According to r2SCAN+U, Sr3MnAsF5 (space group R-3m) has a shear modulus μ of 36 GPa and an elastic modulus (E) of 91 GPa.